Simulation summary

## c-elemental silicon, Co_i-Al_Si pair, charge 0, spin 1, about C3v symmetry, nucleus: Si with 4 Si at 2.35 to 2.36 Å, 4.58 Å from the atom with the most spin, mean of 3 alike
r²SCAN on HSE06 geometries results
net spin within the atom's Voronoi cell: 0.009 electrons

## a free-standing (101) film of 4 cation layers cut from anatase (I41/amd) TiO2, 2×1 cell, with 2 HCl taken up on each face per 39 Å² cell
r²SCAN+rVV10 results
remark: not checked against measurements
layer-averaged cation Bader charge (cation layer 1 from the surface, mean of top and bottom): 2.34 e
layer-averaged cation Bader charge (cation layer 2 from the surface, mean of top and bottom): 2.36 e

## a-Si3N4 with 4.3 NH2/nm² and 4.3 NH/nm², MoO2Cl2 adsorbed on a full inhibitor layer of acetic acid (bound by AcOH + NH2* → C2H3O2* + NH3; 4.3 per nm²), less one molecule per cell,, 1.16 nm² cell
transition-state theory on r²SCAN+rVV10 results
remark: not checked against measurements; one patch of a glass that a learned potential made; the slab has a lower form; with estimated vibrations
Arrhenius activation energy for molecular desorption (400 °C): 1.30 eV
log10(A_des / s⁻¹) for molecular desorption at 400 °C: 17.6
log10 k_des (k_des in s⁻¹) for desorption of the intact molecule at 250 °C: 5.0
log10 k_des (k_des in s⁻¹) for desorption of the intact molecule at 400 °C: 7.9
log10 k_des (k_des in s⁻¹) for desorption of the intact molecule at 550 °C: 9.6

## H interstitial in an amorphous Ga-Zn mixed oxide (Ga:Zn = 1:1 by moles of metal), 162-atom sample no. 7
HSE06 results
remark: a learned potential made the glass; the activation energy is too high, to judge by measurements
long-range Em from the lowest-energy site in the +1 charge state: 1.30 eV

## monolayer MoS2 with 5.7 S per nm² replaced by O, removal of one surface atom as MoO3(g), 1.40 nm² cell
rev-vdW-DF2//r²SCAN+rVV10 results
remark: not checked against measurements; an upper bound
minimum removal energy over the sites sampled, any ligands coming from the surface: 11.84 eV

## amorphous indium gallium zinc oxide with an atomic ratio of In:Ga:Zn = 5:1:6, In atom (with a share of the trapped electrons; neighbours O at 2.08, 2.16, 2.27 and 2.30 Å; nearest metal Ga at 2.85 Å; 1.77 Å from the defect) at an O vacancy (charge 0; the missing O was bonded to 1 In, 1 Ga and 2 Zn; nearest metals Ga at 1.7 Å, In at 1.8 Å, Zn at 1.9 Å, Zn at 2.8 Å and Zn at 2.9 Å)
LAK on r²SCAN geometries results
remark: such values missed their lab check, which had only other elements; a learned potential made the glass
¹¹⁵In quadrupole coupling C_Q (eQV_zz/h): -182 MHz
EFG asymmetry parameter η: 0.70

## O-deficient Y-doped monoclinic ZrO2 (P21/c), 6.25% of cations replaced by Y, 1.56% of O sites vacant to balance the dopant and 1.56% more vacant and uncompensated, stress-free, one quasi-random Zr30Y2O62 cell
HSE06 on r²SCAN+rVV10 geometries results
remark: not checked against measurements
calculated VBM–CBM gap (counting any defect levels): 2.3 eV

## S segregated at the Σ7 (321)[-111] symmetric tilt grain boundary in fcc Rh, most stable site, one solute atom per 0.81 nm²
r2SCAN results
shortest S-Rh distance from the solute: 2.29 Å
Q_Bader(S solute): -0.36 e
V_Voronoi of the S solute: 12.9 Å³

## orthorhombic HfO2(100) film on an amorphous SiO2 substrate, O atom (bonded to 2 Si at 1.62 Å with an angle of 121°; 6.2 Å into the amorphous SiO2 from the interface) in a stack
r²SCAN ΔSCF on HSE06 geometries results
remark: atoms' shifts narrowly missed their lab check; one small model of the interface; includes this model's interface dipole
shift in oxygen 1s binding energy from the average for atoms inside the orthorhombic-phase HfO2: 1.75 eV

## bare Mo(110) slab, reaction Mo(MeCp)(CO)2(NO) → O* + C8H7MoNO2* (Mo(MeCp)(CO)2(NO) = dicarbonyl(methylcyclopentadienyl)(nitrosyl)molybdenum) at a full inhibitor layer of bis(dimethylamino)dimethylsilane (bound by SiMe2(NMe2)2 → SiC6H17N2* + ½ H2; 2.0 per nm²), 1.54 nm² cell, gas at 10 Pa
transition-state theory on optB88-vdW//r²SCAN+rVV10 results
remark: not checked against measurements; a spectator ligand has slipped on or left its metal; from a constrained structure, not a true saddle; the inhibitors move aside, over an unknown barrier; the top may be a constrained point on the way into the layer; with estimated vibrations
log10(r_net / s⁻¹) per site at 150 °C, competing reactions neglected: 1.7
log10(r_net / s⁻¹) per site at 250 °C, competing reactions neglected: 1.0
log10(r_net / s⁻¹) per site at 350 °C, competing reactions neglected: 0.5

## Ce-doped polar orthorhombic HfO2 (Pca2₁) with Ce on 12.5% of cation sites, (001) film at 0% biaxial strain, one quasi-random Hf28Ce4O64 cell, single domain, axis 1 the long one and 3 along the polarization as counted from fluorite
LDA results
remark: not checked against measurements
elastic stiffness coefficient c11 (Voigt notation): 395 GPa
elastic stiffness coefficient c22 (Voigt notation): 401 GPa
elastic stiffness coefficient c33 (Voigt notation): 392 GPa
elastic stiffness coefficient c23 (Voigt notation): 147 GPa
elastic stiffness coefficient c13 (Voigt notation): 140 GPa
elastic stiffness coefficient c12 (Voigt notation): 166 GPa

## aqueous cleavage of the Si-Si bond of SiH2-SiH2 in the ring SiH2(SiH2)3 (a cluster model of amorphous silicon) by HF, 3 further explicit waters, etchant at 1 mol/L, associative path
ωB97M-V/SMD//B3LYP-D4 results
remark: this method missed its lab check
activation free energy at 25 °C (largest rise from the reactants or any earlier minimum): 73.5 kJ mol⁻¹
log10 of the pseudo-first-order Eyring rate constant per bond in s⁻¹ at 25 °C and 1 mol/L etchant: -0.1
log10 of the dilute-limit bimolecular TST rate constant per bond in M⁻¹ s⁻¹ at 25 °C: -0.1

## rutile TiO2 supercell (16 formula units) containing 1 oxygen vacancy and 2 Al substituting for Ti, lowest arrangement found, (001) film at +1% biaxial strain, space group Cm
PBEsol results
remark: not checked against measurements; the rutile cell can't hold a distortion that may lower it
ΔE_strain relative to the unstrained structure: 5.8 meV per formula unit
average in-plane stress σ_avg (> 0 for tension): 2.9 GPa

## glassy AlF3, ligand transfer F* + Al(CH3)3 → CH3* + AlF(CH3)2, which hands CH3 to a top Al atom (originally bonded to 5 F), 1.39 nm² cell
r²SCAN+rVV10 results
remark: not checked against measurements; one site of one small amorphous model
reactant adsorption energy before reaction (negative means binding): -1.15 eV
E_rxn, isolated reactants to isolated products: -0.22 eV
E(adsorbed products) − E(separated reactants): -1.52 eV
ΔE_des of the gaseous product: 1.30 eV

## clean GaN(10-10) slab
r²SCAN on r²SCAN+rVV10 geometries results
high-frequency relative permittivity in the thickness direction at mid-thickness of a thin slab: 6.0

## polar orthorhombic (Pca21) Hf0.5Zr0.5O2 with Sc on 6.25% of the cation sites and compensating vacancies on 1.56% of the O sites, stress-free, one quasi-random Hf15Zr15Sc2O63 cell, single domain, axis 1 the long one and 3 along the polarization as counted from fluorite
HSE06 results
remark: not checked against measurements
elastic stiffness coefficient c11 (Voigt notation): 356 GPa
elastic stiffness coefficient c22 (Voigt notation): 402 GPa
elastic stiffness coefficient c33 (Voigt notation): 403 GPa
elastic stiffness coefficient c23 (Voigt notation): 131 GPa
elastic stiffness coefficient c13 (Voigt notation): 104 GPa
elastic stiffness coefficient c12 (Voigt notation): 137 GPa

## a shorted capacitor of wurtzite Al0.67Sc0.33N (0001) between Ti-ended TiN(111) electrodes, 8 cation planes thick, ordered alloy with zigzag chains of the rarer cation, rock-salt TiN strained to fit the film, abrupt single-domain model
LDA on r²SCAN+rVV10 geometries results
remark: not checked against measurements; the electrode is strained by up to 5.6%
Ez in the film (+z along the out-of-plane polarization): 5.2 MV/cm

## pristine a-InGaZnO4 after adsorption of 12.0 H/nm², 1.16 nm² cell
r²SCAN+rVV10 results
remark: a rebuilt layer, which a real surface needn't reach; one patch of a glass that a learned potential made
vacuum level offset between the modified and unmodified surfaces (modified minus unmodified), referenced to the bulk-like region of the slab: -0.81 eV

## polar orthorhombic ZrO2 (space group Pca2_1) with compensating V_O on 3.12% of O sites and Y on 12.5% of cation sites, the dopants filling adjacent cation planes normal to the b axis in turn, stress-free, Zr28Y4O62 cell, single domain, axis 1 the long one and 3 along the polarization as counted from fluorite
LDA results
remark: not checked against measurements; the polar phase is strongly distorted; functionals disagree widely
e33: 1.37 C m⁻²

## gas-phase dissociation Zr(MeCp)(OMe) → Zr(MeCp) + OCH3
B2GP-PLYP-D3(BJ)//ωB97X-D3(BJ) results
remark: not checked against measurements; a ground state's spin is unsure; an electronic state is unsure
bond dissociation energy at 0 K: 5.52 eV

## rearranged form of bare C54-TiSi2(001), after adsorbing 3.8 H per nm², 1.57 nm² cell
r²SCAN+rVV10 results
number of back bonds broken in the simulation cell: 0.0

## reaction Al(N(CH3)2)(dmap)* → Al(N(CH3)2)* + dmap* on Al-terminated θ-CuAl2(001), dmap: 1-dimethylamino-2-propoxide
optB88-vdW//rev-vdW-DF2 results
remark: this method puts whole depositions too far uphill
surface reaction energy ΔE, each adsorbate in its own cell: 0.11 eV

## methyl-functionalized amorphous SiO2 (model of SiOCH) with 2.8 Si-CH3/nm² and 1.4 OH/nm², reaction O-H* + MoCl5 → O-MoCl4* + HCl at a full inhibitor layer of butylphosphonic acid (bound by BuPO3H2 + OH* → PC4H10O3* + H2O; 0.7 per nm²), 1.45 nm² cell, gas at 10 Pa
transition-state theory on HSE06-D3(BJ)//r²SCAN+rVV10 results
remark: not checked against measurements; one patch of a glass that a learned potential made; the slab may have a lower form; with estimated vibrations
log10(k/s⁻¹) from the adsorbed state at 400 °C: -9.8

## electron-impact fragmentation of AlH(AsH3) gas into the cation Al(AsH3)⁺ and the atomic anion H⁻
ωB97M-V//ωB97X-D3(BJ) results
remark: not checked against measurements; the neutral has a lower form
Eth (thermochemical, 0 K): 7.52 eV